Q: What does ωB97M-V//ωB97X-D3(BJ) give for the gas-phase dissociative ionization e⁻ + SnMe2 → SnMe + CH3⁺ + 2 e⁻ (remark: not checked against measurements)?
A: The thermochemical threshold at 0 K is 12.10 eV.

Q: What does r²SCAN+rVV10 give for the reaction Si-O + HBr → Si-Br + H-O of one molecule with one Si-O bond in phosphosilicate glass (P/Si molar ratio 0.125, simulated as Si$_{32}$P$_{4}$O$_{74}$) (at one 1.63 Å bond picked for a low transition state, with the attacked Si bonded to 4 O, and the leaving O to 2 Si at an angle of 127° to the bond, at the transition state) (remark: the glass is a bond-switching model)?
A: The distance between the attacked Si and the leaving O is 1.78 angstrom, the separation between the Si under attack and the incoming molecule's Br is 2.81 angstrom, the Br(molecule)–H(transferred) distance is 1.87 angstrom and the distance between the leaving-group oxygen and the transferring hydrogen is 1.06 angstrom.

Task: estimate the DFT-r2SCAN result for a Zn atom (bonded to 5 O at 1.94 to 2.19 Å) in amorphous gallium zinc oxide with an atomic Ga:Zn ratio of 1:1 (defect-free, quenched sample 2) (remark: such values missed their lab check; a learned potential made the glass).
Answer: QCC C_Q for Zn-67 9.1 MHz and η (EFG) 0.42

Task: estimate the LAK on r²SCAN geometries result for an In atom (bonded to 4 O; 3.98 Å from the defect) at an O vacancy (charge 0; the missing O was bonded to 2 Ga and 1 Zn; nearest metals Zn at 1.5 Å, Ga at 1.5 Å, Ga at 2.6 Å, In at 3.3 Å and In at 3.8 Å) in a-InGaZnO$_{4}$ at a low density of 5.24 g/cm³ (remark: such values missed their lab check, which had only other elements; a learned potential made the glass; includes a lasting rearrangement of the glass).
Answer: ¹¹⁵In NMR quadrupolar coupling parameter C_Q 333 MHz

Q: What does RPBE//r²SCAN+rVV10 give for the etch step *MoF3 + *F → MoF4(g) (the Mo is an adatom, and takes F from the terrace) on Mo(110) whose terrace holds 0.9 F atoms per nm² (1.12 nm² cell) (remark: not checked against measurements; the open-shell product is less sure)?
A: The reaction energy with the separated products as the final state is 2.45 eV.

Q: What does HSE06 on r²SCAN geometries give for an O atom (bonded to 4 In at 2.15 to 2.23 Å) in amorphous phase of In-Ga-Zn-O with 5:1:6 cation stoichiometry (defect-free, quenched sample 2) (remark: such values missed their lab check; a learned potential made the glass; the sign means little, as η is near 1)?
A: The C_Q (e²qQ/h) of ¹⁷O is -1.50 MHz.

Q: What does PBE0-D3(BJ) give for the gas-phase reaction CoCp(cod) → CoCp + cod (cod: 1,5-cyclooctadiene) (remark: not checked against measurements)?
A: The ΔH$_{diss}$(298 K) of the bond is 241.3 kJ mol⁻¹ and the ΔrS(298 K, 1 bar) is 205 J/(mol K).

Task: estimate the HSE06 + transition-state theory with a kT/h prefactor result for O vacancy in the vicinity of the a-In$_{2}$O$_{3}$/a-HfO$_{2}$ interface (0.6 Å into the amorphous In2O3 from interface 1, total charge +2, reaction: H in the O vacancy + H on a nearby anion → the vacancy + H2) (remark: one path at one site in one model; the reactants have a lower arrangement; not checked against measurements).
Answer: log10(k$_{f}$/s⁻¹) with zero-point energy correction at 125 °C 4.4 and log10(k$_{f}$/s⁻¹) with zero-point energy correction at 400 °C 8.1

Task: estimate the r²SCAN+rVV10 result for Hf$_{0.5}$Zr$_{0.5}$O$_{2}$ (polar orthorhombic, Pca2_1) co-doped with Al on 3.12% and Y on 3.12% of cation sites, with charge-compensating vacancies on 1.56% of the O sublattice (stress-free, one quasi-random Hf15Zr15AlYO63 cell, uniform polarization reversal through the tetragonal structure).
Answer: mean displacement of the anion sublattice relative to the cation sublattice 0.517 angstrom and average effective charge carried by an anion during switching -1.95 e

Task: estimate the RPBE//PBE0-D3(BJ) result for the gas-phase reaction Ti(CH3CH(CH3)O)4 → Ti(CH3CH(CH3)O)3(CH3CHO) + CH3 (remark: not checked against measurements).
Answer: reaction enthalpy at 298 K 284.7 kJ mol⁻¹

Task: estimate the B3LYP-D4/C-PCM result for the second transition state in the aqueous cleavage of the Si-O bond of SiF3-OSi(OH)F2 (a cluster model of SiO2) by acid hydrolysis with H3O⁺ (3 further explicit waters, etchant at 1 mol/L, associative path; at this point: Si-O breaks and 2 H transfers).
Answer: length of the Si–O bond to the leaving group 1.868 angstrom and imaginary frequency magnitude 547 cm-1

Task: estimate the HSE06 on r²SCAN+rVV10 geometries result for a 180° ferroelectric domain wall lying in the (10-10) plane of wurtzite Ga$_{0.667}$In$_{0.333}$N (the zigzag inversion boundary IDB*, one random arrangement of 216 sites) (remark: not checked against measurements).
Answer: γ$_{DW}$ 256 mJ/m² and mean DW migration barrier, planar wall, per step 541 mJ/m²

Task: estimate the r²SCAN-D4//ωB97X-D3(BJ) result for the polar dissociation of an isolated PbOCl molecule to PbO⁺ and Cl⁻ by electron impact (remark: not checked against measurements).
Answer: thermochemical threshold at 0 K 7.64 eV

Q: What does DFT (LDA) give for antiparallel bilayer HfSe$_{2}$ sliding from AbC AcB to AbC BaC stacking (sites lettered from the bottom, anions in capitals) (remark: the same calculation in r2SCAN+rVV10 missed its lab check)?
A: The width of a shear domain wall in the Frenkel–Kontorova model is 4.54 nm.

Q: What does DD-PBE0 on HSE06 geometries give for Au incorporated on the Si sublattice in alpha-quartz SiO$_{2}$ (charge -2, spin 1/2, about C1 symmetry, nucleus: O with 2 Si at 1.59 to 1.64 Å, 4.73 Å from the atom with the most spin)?
A: The Fermi contact hyperfine coupling a$_{iso}$ of ¹⁷O is -5.88 MHz, the anisotropic ¹⁷O hyperfine coupling constant b (A∥ = a + 2b) is -0.82 MHz, the C$_{Q}$(¹⁷O) is -5.39 MHz and the ∫(ρ↑ − ρ↓) dV over the atom's Voronoi cell is 0.005 electrons.

Q: What does transition-state theory on r²SCAN+rVV10 give for the reaction Ru(tmm)(CO)3 → C7H5O3Ru* + H* (by C-H scission; Ru(tmm)(CO)3 = tricarbonyl(trimethylenemethane)ruthenium) at a full inhibitor layer of CF3COOH (bound by CF3COOH → C2O2F3* + ½ H2; 6.3 per nm²) on pristine Ru(0001) (1.57 nm² cell, gas at 10 Pa) (remark: not checked against measurements; a surface atom is drawn up, over an unknown barrier; from a constrained structure, not a true saddle; the inhibitors move aside, over an unknown barrier; with estimated vibrations)?
A: The log10 A (s⁻¹), reaction from the adsorbed state, 250 °C is 12.5 and the log10 of the forward rate constant from the adsorbed state (s⁻¹) at 250 °C is -53.1.

Task: estimate the PBEsol ΔSCF on r²SCAN+rVV10 geometries result for a surface Si atom (bonded to 3 Si, and to C of the adsorbate; 0.2 Å below the adsorbate-free surface's top heavy atom) beside reacted GaEt3 (split into C4H10Ga (on Si) and C2H5 (on Si)) on bare Si(100), with buckled dimers (p(2×2)) (coverage 0.85 per nm²) (remark: its lab check passed, but had no case like this; other products may be lower).
Answer: Si 2p3/2 binding energy (referenced to the vacuum level of the adsorbate-free surface, calibrated to one measured line) 104.65 eV and Si 2p3/2 core-level shift with respect to the substrate line 0.31 eV

Q: What does transition-state theory with Eckart tunneling on ωB97M-V//ωB97X-D3(BJ) give for the gas-phase protolysis CoCp2 + HCl → CoCpCl + CpH (remark: this method missed its lab check on rates; a lower saddle may exist; needs a change of spin, so may be far slower; a path in another spin may be far faster)?
A: The decadic logarithm of the limiting high-pressure rate coefficient k$_{∞}$ (cm³ molecule⁻¹ s⁻¹) for reaction on the doublet surface at 100 °C is -28.1, the decadic logarithm of the limiting high-pressure rate coefficient k$_{∞}$ (cm³ molecule⁻¹ s⁻¹) for reaction on the doublet surface at 200 °C is -24.9, the decadic logarithm of the limiting high-pressure rate coefficient k$_{∞}$ (cm³ molecule⁻¹ s⁻¹) for reaction on the doublet surface at 300 °C is -22.8 and the decadic logarithm of the limiting high-pressure rate coefficient k$_{∞}$ (cm³ molecule⁻¹ s⁻¹) for reaction on the doublet surface at 400 °C is -21.3.

Q: What does rev-vdW-DF2 give for the surface reaction TiCl4* + AlCl3* → AlCl4* + TiCl3* on the Al-terminated γ-TiAl(110) surface (remark: close to its periodic image, so may depend on the cell's size)?
A: The breaking Ti-Cl bond distance at the TS is 4.35 angstrom, the Cl-Al bond length in the transition state (forming bond) is 2.66 angstrom, the transition-state imaginary-mode wavenumber with immobile slab atoms, sign dropped is 39 cm-1, the q$_{ads}$(TS), net Bader charge is -2.99 e and the ZPVE correction to the forward barrier height is -0.01 eV.

Q: What does DFT-r2SCAN give for an N dangling bond (backed by two Si) with Se in place of the N near the interface of Si4O5N2 on Si(001) (4.5 Å into the amorphous Si4O5N2 from interface 2) (remark: one site in one model; not checked against measurements)?
A: The passivation reaction energy (negative if exothermic) exchanging atoms with trigonal Se and N2 molecules (Fermi level at mid-gap of Si) is -0.36 eV.

Q: What does PBE0-D3(BJ) give for gaseous Zn(nBu)Cl?
A: The d(Zn-C), centre to ligand is 1.927 angstrom, the d(Zn-Cl), centre to ligand is 2.096 angstrom, the intrinsic atomic orbital charge on the central Zn is 1.20 e and the QTAIM charge on the central Zn is 0.91 e.

Q: What does ωB97M-V//r²SCAN+rVV10 give for the reaction SiMe3(NMe2) → SiMe3* + NMe2* (SiMe3(NMe2) = (dimethylamino)trimethylsilane) on aminated monoclinic HfO2(001), with 3.8 bridging NH2 and 3.8 bridging OH per nm² (1.06 nm² cell) (remark: not checked against measurements; the slab has a lower form)?
A: The E(adsorbed products) − E(separated reactants) is -0.08 eV.

Q: What does harmonic transition-state theory on rev-vdW-DF2 give for the reaction SiH3CH2CHCH2* → CH2CHCH2* + SiH3* on Si-terminated MnP-type RhSi(011) (axes b < a < c) (remark: this method missed its lab check on barriers; it probably has a faster way to split)?
A: The log₁₀ of the forward rate constant k$_{f}$ (s⁻¹) at 200 °C is -3.2, the log₁₀ of the forward rate constant k$_{f}$ (s⁻¹) at 300 °C is -0.2, the log₁₀ of the forward rate constant k$_{f}$ (s⁻¹) at 400 °C is 1.9, the log10 of the site-normalized backward rate constant in s⁻¹ at unit coverages, 300 °C is -9.1 and the log10 of the reaction probability per gas-surface collision at 300 °C is -10.0.

Q: What does RPBE on rescaled r²SCAN geometries give for a freestanding 1.11-nm-thick (111)-oriented thin film of Ir in Fm-3m, #225 (5 atomic layers, with 7.8 Cl atoms/nm² adsorbed in an ordered layer on the top face)?
A: The DOS at E$_{F}$ per conductor atom is 1.22 states/(eV atom).